Computed values

[LAK on r2SCAN geometries] amorphous In-Ga-Zn oxide (In:Ga:Zn = 3:2:1), O atom (bonded to 1 In, 2 Ga and 1 Zn; 4.00 Å from the defect) at an O vacancy holding two H (charge +2; as one H on metal and a hydroxyl; the missing O was bonded to 2 In and 1 Ga; nearest metals In at 2.0 Å, In at 2.1 Å, Ga at 2.8 Å, Ga at 3.0 Å and Ga at 3.4 Å) (remark: such values missed their lab check; a learned potential made the glass): ¹⁷O C_Q = -3.32 MHz
[HSE06 on r2SCAN geometries] amorphous In-Ga-Zn-O (In:Ga:Zn = 1:3:6), O atom (bonded to 1 In, 1 Ga and 1 Zn; 2.63 Å from the defect) at an O vacancy holding one H (charge -1; as H on metal; the missing O was bonded to 1 Ga and 3 Zn; nearest metals Zn at 1.5 Å, Ga at 1.7 Å, Zn at 2.0 Å, Zn at 2.3 Å and Ga at 3.5 Å) (remark: such values missed their lab check; a learned potential made the glass; metals trap two of the electrons, and in HSE06 such forms are almost never as stable as charge +1): ¹⁷O C_Q = 5.22 MHz
[LAK on r2SCAN geometries] amorphous In-Ga-Zn-O (In:Ga:Zn = 3:1:1), O atom (bonded to 2 In and 2 Zn; 2.95 Å from the defect) at an O vacancy (charge +2; the missing O was bonded to 3 In and 1 Zn; nearest metals In at 2.2 Å, In at 2.4 Å, Zn at 2.7 Å, In at 2.7 Å and Zn at 2.9 Å) (remark: such values missed their lab check; a learned potential made the glass): ¹⁷O C_Q = 3.22 MHz
[r2SCAN meta-GGA] non-crystalline Ga-Zn oxide of metal composition Ga:Zn = 1:1, O atom (bonded to 1 Ga and 3 Zn; 3.33 Å from the defect) at an O vacancy (charge 0; the missing O was bonded to 1 Ga and 3 Zn; nearest metals Zn at 1.6 Å, Zn at 1.6 Å, Zn at 1.9 Å, Ga at 2.2 Å and Ga at 3.2 Å) (remark: such values missed their lab check; a learned potential made the glass): ¹⁷O C_Q = -2.58 MHz, EFG asymmetry parameter η = 0.80
[r2SCAN with semicore states] non-crystalline In-Zn oxide of metal composition In:Zn = 2:1, O atom (bonded to 3 In and 1 Zn at 2.01 to 2.26 Å), defect-free, quenched sample 6 (remark: such values missed their lab check; a learned potential made the glass): ¹⁷O C_Q = 2.18 MHz
[r2SCAN with semicore states] non-crystalline In-Zn oxide of metal composition In:Zn = 5:1, O atom (bonded to 4 In at 2.10 to 2.54 Å), defect-free, quenched sample 4 (remark: such values missed their lab check; a learned potential made the glass): ¹⁷O C_Q = -2.29 MHz
[LAK on r2SCAN geometries] non-crystalline In-Ga oxide of metal composition In:Ga = 1:2, O atom (bonded to 1 In and 2 Ga at 1.88 to 2.08 Å), defect-free, quenched sample 8 (remark: such values missed their lab check; a learned potential made the glass): ¹⁷O C_Q = 4.44 MHz
[r2SCAN meta-GGA] non-crystalline Ga-Zn oxide of metal composition Ga:Zn = 5:1, O atom (bonded to 2 Ga and 1 Zn; 2.86 Å from the defect) at interstitial H (charge -1; as a hydroxyl; nearest metals Ga at 2.3 Å, Ga at 2.4 Å, Ga at 2.4 Å, Zn at 2.7 Å and Ga at 3.1 Å) (remark: such values missed their lab check; a learned potential made the glass; metals trap two of the electrons; includes a lasting rearrangement of the glass): ¹⁷O C_Q = 5.37 MHz, EFG asymmetry parameter η = 0.81
[LAK on r2SCAN geometries] amorphous In-Ga-Zn oxide (In:Ga:Zn = 1:3:2), O atom (neighbours Zn at 1.93 Å (which has 4 O), Zn at 1.96 Å (4 O), Ga at 2.00 Å (5 O), Ga at 2.08 Å (5 O); 2.51 Å from the defect) at interstitial H (charge -1; as H on metal; nearest metals Ga at 1.6 Å, Zn at 2.3 Å, Zn at 2.4 Å, Ga at 2.7 Å and Zn at 3.1 Å) (remark: such values missed their lab check; a learned potential made the glass; usually not the lowest form at this charge): ¹⁷O C_Q = 2.21 MHz, EFG asymmetry parameter η = 0.81
[LAK on r2SCAN geometries] amorphous InGaZnO4 of low density (5.24 g/cm³), O atom (bonded to 1 Ga and 3 Zn; 2.73 Å from the defect) at interstitial H (charge +1; as a hydroxyl; nearest metals Zn at 2.4 Å, Zn at 2.4 Å, Zn at 2.7 Å, In at 2.8 Å and Ga at 2.9 Å) (remark: such values missed their lab check; a learned potential made the glass; includes a lasting rearrangement of the glass): ¹⁷O C_Q = -2.40 MHz
[r2SCAN meta-GGA] non-crystalline Ga-Zn oxide of metal composition Ga:Zn = 1:5, O atom (bonded to 4 Zn; 3.38 Å from the defect) at interstitial H (charge +1; as a hydroxyl; nearest metals Zn at 2.4 Å, Zn at 2.4 Å, Zn at 2.5 Å, Zn at 2.6 Å and Zn at 2.8 Å) (remark: such values missed their lab check; a learned potential made the glass; includes a lasting rearrangement of the glass; the sign means little, as η is near 1): ¹⁷O C_Q = -1.14 MHz, EFG asymmetry parameter η = 0.92
[HSE06 on r2SCAN geometries] non-crystalline Ga-Zn oxide of metal composition Ga:Zn = 1:2, O atom (bonded to 4 Zn; 3.11 Å from the defect) at interstitial H (charge -1; as a hydroxyl; nearest metals Zn at 2.2 Å, Zn at 2.4 Å, Zn at 2.5 Å, Zn at 2.6 Å and Zn at 2.7 Å) (remark: such values missed their lab check; a learned potential made the glass; metals trap two of the electrons, and in HSE06 such forms are almost never as stable as charge +1; includes a lasting rearrangement of the glass): ¹⁷O C_Q = -1.41 MHz
[r2SCAN meta-GGA] amorphous In-Ga oxide (In:Ga = 1:1), O atom (bonded to 2 In and 1 Ga; 3.93 Å from the defect) at interstitial H (charge -1; as a hydroxyl; nearest metals In at 2.5 Å, In at 2.5 Å, In at 2.6 Å, In at 2.8 Å and Ga at 3.0 Å) (remark: such values missed their lab check; a learned potential made the glass; metals trap two of the electrons, and in HSE06 such forms are almost never as stable as charge +1; includes a lasting rearrangement of the glass): ¹⁷O C_Q = 5.08 MHz, EFG asymmetry parameter η = 0.84
[r2SCAN meta-GGA] amorphous In-Ga-Zn oxide (In:Ga:Zn = 1:2:1), O atom (bonded to 2 In and 2 Zn; 3.31 Å from the defect) at an O vacancy holding one H (charge +1; as H on metal; the missing O was bonded to 1 In and 2 Ga; nearest metals Ga at 1.6 Å, Ga at 2.8 Å, In at 2.8 Å, In at 2.9 Å and Zn at 3.2 Å) (remark: such values missed their lab check; a learned potential made the glass): ¹⁷O C_Q = -2.14 MHz, EFG asymmetry parameter η = 0.30
[r2SCAN meta-GGA] amorphous Ga-Zn oxide (Ga:Zn = 2:1), O atom (bonded to 2 Ga and 1 Zn; 3.32 Å from the defect) at an O vacancy (charge +2; the missing O was bonded to 3 Ga; nearest metals Ga at 2.5 Å, Ga at 3.3 Å, Zn at 3.3 Å, Zn at 3.4 Å and Ga at 3.5 Å) (remark: such values missed their lab check; a learned potential made the glass; includes a lasting rearrangement of the glass): ¹⁷O C_Q = -5.47 MHz, EFG asymmetry parameter η = 0.82
[HSE06 on r2SCAN geometries] amorphous Ga2O3, O atom (bonded to 3 Ga; 2.34 Å from the defect) at an O vacancy with one H 3.0 Å away (charge -1; as H on metal; the missing O was bonded to 3 Ga; the metals nearest to the vacant site are Ga at 1.5 Å, Ga at 1.8 Å, Ga at 2.3 Å, Ga at 3.2 Å and Ga at 3.5 Å) (remark: such values missed their lab check; a learned potential made the glass; metals trap two of the electrons): ¹⁷O C_Q = 6.48 MHz
[r2SCAN meta-GGA] amorphous In-Ga-Zn-O (In:Ga:Zn = 1:4:1), O atom (bonded to 1 In, 1 Ga and 2 Zn; 3.80 Å from the defect) at an O vacancy (charge 0; the missing O was bonded to 3 Ga; nearest metals Ga at 2.2 Å, Ga at 2.3 Å, Ga at 2.3 Å, Zn at 2.8 Å and Ga at 3.1 Å) (remark: such values missed their lab check; a learned potential made the glass; includes a lasting rearrangement of the glass): ¹⁷O C_Q = -3.22 MHz, EFG asymmetry parameter η = 0.61
[HSE06 on r2SCAN geometries] amorphous In-Ga-Zn-O (In:Ga:Zn = 3:1:2), O atom (bonded to 3 In and 1 Ga; 2.91 Å from the defect) at interstitial H (charge -1; as H on metal; nearest metals Ga at 1.7 Å, In at 1.9 Å, In at 2.3 Å, Zn at 3.2 Å and Ga at 3.5 Å) (remark: such values missed their lab check; a learned potential made the glass; usually not the lowest form at this charge; the sign means little, as η is near 1): ¹⁷O C_Q = -2.78 MHz
[r2SCAN meta-GGA] non-crystalline In-Ga oxide of metal composition In:Ga = 2:1, O atom (bonded to 2 In and 1 Ga; 1.84 Å from the defect) at interstitial H (charge -1; as a hydroxyl; nearest metals In at 2.6 Å, In at 2.8 Å, In at 2.8 Å, In at 2.8 Å and Ga at 2.8 Å) (remark: such values missed their lab check; a learned potential made the glass; metals trap two of the electrons, and in HSE06 such forms are almost never as stable as charge +1; includes a lasting rearrangement of the glass): ¹⁷O C_Q = 3.95 MHz, EFG asymmetry parameter η = 0.46
[LAK on r2SCAN geometries] a-In2O3, O atom (bonded to 3 In at 2.05 to 2.22 Å), defect-free, quenched sample 6 (remark: such values missed their lab check; a learned potential made the glass): ¹⁷O C_Q = 3.81 MHz
[HSE06 on r2SCAN geometries] non-crystalline In-Ga oxide of metal composition In:Ga = 3:1, O atom (bonded to 3 In; 2.75 Å from the defect) at an O vacancy (charge 0; the missing O was bonded to 3 In; nearest metals In at 1.6 Å, In at 2.2 Å, In at 2.6 Å, In at 2.8 Å and Ga at 3.0 Å) (remark: such values missed their lab check; a learned potential made the glass): ¹⁷O C_Q = 5.61 MHz
[r2SCAN meta-GGA] non-crystalline In-Zn oxide of metal composition In:Zn = 1:2, O atom (bonded to 4 Zn; 3.76 Å from the defect) at interstitial H (charge -1; as a hydroxyl; nearest metals Zn at 2.2 Å, Zn at 2.2 Å, Zn at 2.6 Å, In at 2.7 Å and In at 2.9 Å) (remark: such values missed their lab check; a learned potential made the glass; it may ionize in a larger cell; metals trap two of the electrons, and in HSE06 such forms are almost never as stable as charge +1): ¹⁷O C_Q = 1.00 MHz, EFG asymmetry parameter η = 0.18
[r2SCAN meta-GGA] amorphous In-Ga-Zn-O (In:Ga:Zn = 1:1:4), O atom (bonded to 1 In, 1 Ga and 2 Zn; 3.58 Å from the defect) at an O vacancy (charge +2; the missing O was bonded to 1 Ga and 2 Zn; nearest metals Zn at 2.1 Å, Zn at 2.3 Å, Ga at 2.9 Å, Zn at 3.1 Å and Zn at 3.2 Å) (remark: such values missed their lab check; a learned potential made the glass): ¹⁷O C_Q = 3.07 MHz, EFG asymmetry parameter η = 0.24
[r2SCAN with semicore states] amorphous In-Ga-Zn-O (In:Ga:Zn = 2:3:1), O atom (bonded to 1 In and 2 Ga at 1.84 to 2.15 Å), defect-free, quenched sample 5 (remark: such values missed their lab check; a learned potential made the glass): ¹⁷O C_Q = 4.91 MHz
[LAK on r2SCAN geometries] amorphous In-Ga-Zn oxide (In:Ga:Zn = 10:1:1), O atom (bonded to 2 In and 1 Ga at 1.81 to 2.11 Å) (the higher in coupling of 2 such), defect-free, quenched sample 5 (remark: such values missed their lab check; a learned potential made the glass): ¹⁷O C_Q = 4.59 MHz
[LAK on r2SCAN geometries] amorphous In-Ga-Zn-O (In:Ga:Zn = 2:1:3), O atom (bonded to 2 In, 1 Ga and 1 Zn; 3.38 Å from the defect) at an O vacancy holding one H (charge +1; as H on metal; the missing O was bonded to 1 In and 2 Zn; nearest metals Zn at 1.8 Å, In at 2.0 Å, Zn at 2.6 Å, Zn at 3.4 Å and Zn at 3.4 Å) (remark: such values missed their lab check; a learned potential made the glass; the sign means little, as η is near 1): ¹⁷O C_Q = -1.79 MHz
[LAK on r2SCAN geometries] amorphous In-Ga-Zn-O (In:Ga:Zn = 1:1:2), O atom (bonded to 1 In, 1 Ga and 1 Zn; to 1 In, 1 Ga and 2 Zn without the defect; 2.44 Å from the defect) at an O vacancy holding one H (charge +1; as H on metal; the missing O was bonded to 1 In and 2 Zn; nearest metals Zn at 1.9 Å, Zn at 1.9 Å, In at 2.8 Å, Ga at 3.2 Å and Ga at 3.4 Å) (remark: such values missed their lab check; a learned potential made the glass): ¹⁷O C_Q = 4.34 MHz
[r2SCAN meta-GGA] amorphous In-Ga-Zn-O (In:Ga:Zn = 2:1:1), O atom (bonded to 2 In and 1 Ga; 3.04 Å from the defect) at an O vacancy holding one H (charge -1; as H on metal; the missing O was bonded to 1 In, 2 Ga and 1 Zn; nearest metals Ga at 1.6 Å, Ga at 1.6 Å, Zn at 2.1 Å, In at 2.1 Å and In at 3.7 Å) (remark: such values missed their lab check; a learned potential made the glass; it may ionize in a larger cell; metals trap two of the electrons, and in HSE06 such forms are almost never as stable as charge +1): ¹⁷O C_Q = 4.08 MHz, EFG asymmetry parameter η = 0.30
[LAK on r2SCAN geometries] amorphous In-Ga-Zn-O (In:Ga:Zn = 5:1:6), O atom (bonded to 2 In and 2 Zn; 2.70 Å from the defect) at an O vacancy with one H 2.7 Å away (charge -1; as H on metal; the missing O was bonded to 1 In, 1 Ga and 1 Zn; the metals nearest to the vacant site are Ga at 1.6 Å, Zn at 1.7 Å, In at 2.3 Å, Zn at 3.2 Å and Zn at 3.7 Å) (remark: such values missed their lab check; a learned potential made the glass; it may ionize in a larger cell; metals trap two of the electrons, and in HSE06 such forms are almost never as stable as charge +1; the sign means little, as η is near 1): ¹⁷O C_Q = 2.95 MHz
[LAK on r2SCAN geometries] amorphous In-Ga-Zn-O (In:Ga:Zn = 5:1:3), O atom (bonded to 3 In and 1 Zn; to 4 In without the defect; 2.41 Å from the defect) at an O vacancy (charge +2; the missing O was bonded to 3 In and 1 Zn; nearest metals Zn at 2.2 Å, In at 2.4 Å, In at 2.5 Å, In at 2.6 Å and In at 3.0 Å) (remark: such values missed their lab check; a learned potential made the glass): ¹⁷O C_Q = -1.62 MHz
[LAK on r2SCAN geometries] non-crystalline In-Ga oxide of metal composition In:Ga = 1:5, O atom (bonded to 3 Ga at 1.82 to 1.89 Å), defect-free, quenched sample 6 (remark: such values missed their lab check; a learned potential made the glass): ¹⁷O C_Q = 4.83 MHz
[LAK on r2SCAN geometries] amorphous In-Ga-Zn-O (In:Ga:Zn = 2:1:2), O atom (bonded to 2 In, 1 Ga and 1 Zn at 1.86 to 2.20 Å), defect-free, quenched sample 5 (remark: such values missed their lab check; a learned potential made the glass): ¹⁷O C_Q = -1.54 MHz